Simulation summary

B3LYP-D4/C-PCM predicts that the third transition state in the aqueous cleavage of the Si-O bond of Si(OH)3-OB(OH)3⁻ (a cluster model of borosilicate glass) by two HF (3 further explicit waters, etchant at 1 mol/L, its parts already together, associative path; at this point: Si-O breaks) has a length of the Si–O bond to the leaving group of 2.276 Å and a magnitude of the imaginary vibrational frequency of 143 cm^-1.

B3LYP-D4/C-PCM predicts that the second intermediate in the aqueous cleavage of the Si-O bond of Si(OH)2F-OSi(OH)3 (a cluster model of SiO2) by water (6 further explicit waters, in pure water, associative path; at this point: adduct) has a length of the Si–O bond to the leaving group of 1.708 Å.

ωB97X-D3(BJ) predicts that the post-reactive complex for SiH2(OCH3)2 + AlH3 → SiH3OCH3 + AlH2(CH3O) (ligand exchange, gas phase) (multiplicity: singlet) has a distance between the Si and O atoms whose bond is broken in the reaction of 1.96 Å, a Mayer bond order of the reaction's scissile Si–O bond of 0.52, a distance between the Al and H atoms whose bond is broken in the reaction of 3.57 Å, a Mayer bond order of the reaction's scissile Al–H bond of 0.00, a Si–H distance (bond formed in the reaction) of 1.49 Å and a Si-H Mayer bond order (bond formed by the reaction) of 0.96.

B3LYP-D4/C-PCM predicts that the first transition state in the aqueous cleavage of the Si-O bond of Si(OH)3-OSi(NH2)3 (a cluster model of silicon oxynitride) by water (helped by H3PO4) (3 further explicit waters, etchant at 1 mol/L, associative path; at this point: Si-O forms and 2 H transfers) has a length of the Si–O bond to the leaving group of 1.731 Å, a magnitude of the imaginary vibrational frequency of 561 cm^-1, a d(Si–O) of the forming bond of 1.794 Å and an entering group–reaction centre–leaving group angle of 177 degrees.

B3LYP-D4/C-PCM predicts that TS2 for aqueous Si–O hydrolysis of Si(OH)F2-OSiH3 (SiO2 cluster model) by H2O (1 further explicit water, in pure water, associative path; at this point: H transfer) has a length of the Si–O bond to the leaving group of 1.656 Å and a magnitude of the imaginary vibrational frequency of 69 cm^-1.

B3LYP-D4/C-PCM predicts that the second intermediate in the aqueous cleavage of the Si-O bond of Si(OSiH3)(OH)F-OSiH3 (a cluster model of SiO2) by F⁻ with NH4⁺ (3 further explicit waters, etchant at 1 mol/L, its parts already together, associative path; at this point: adduct) has a length of the Si–O bond to the leaving group of 1.940 Å.

B3LYP-D4/C-PCM gives Si(C6H5)(OH)2-OSiH3 in water (starting structure, before any attack on the bond at the dash) a length of the Si–O bond to the leaving group of 1.632 Å.

B3LYP-D4/C-PCM predicts that the first intermediate in the aqueous cleavage of the Si-O bond of Si(OH)2F-OSiH3 (a cluster model of SiO2) by water (1 further explicit water, in pure water, associative path; at this point: adduct) has a length of the Si–O bond to the leaving group of 1.649 Å.

B3LYP-D4/C-PCM gives the second transition state in the aqueous cleavage of the Si-O bond of Si(CH3)2-O in the ring Si(CH3)2O(SiH2O) (a cluster model of a low-k organosilicate) by HF with H3O⁺ (3 further explicit waters, etchant at 1 mol/L, its parts already together, associative path; at this point: H transfer) a length of the Si–O bond to the leaving group of 1.822 Å and a magnitude of the imaginary vibrational frequency of 467 cm^-1.

B3LYP-D4/C-PCM gives the second intermediate in the aqueous cleavage of the Si-O bond of Si(OH)F2-OSi(OH)3 (a cluster model of SiO2) by HF with HCl (3 further explicit waters, etchant at 1 mol/L, its parts already together, associative path; at this point: adduct) a length of the Si–O bond to the leaving group of 1.849 Å.

B3LYP-D4/C-PCM gives the transition state in the aqueous cleavage of the Si-O bond of Si(C2H5)(CH3)2-OSiH3 (a cluster model of a silylated oxide or low-k film) by water (3 further explicit waters, in pure water, direct path with no adduct; at this point: Si-O forms and Si-O breaks) a length of the Si–O bond to the leaving group of 2.831 Å, a magnitude of the imaginary vibrational frequency of 92 cm^-1, a d(Si–O) of the forming bond of 1.813 Å and an entering group–reaction centre–leaving group angle of 176 degrees.

B3LYP-D4/C-PCM gives the fourth transition state in the aqueous cleavage of the Si-O bond of Si(OH)3-OHf(OH)3 (a cluster model of a silicate of Hf) by H3PO4 (3 further explicit waters, etchant at 1 mol/L, associative path; at this point: Si-O breaks) a length of the Si–O bond to the leaving group of 2.263 Å and a magnitude of the imaginary vibrational frequency of 131 cm^-1.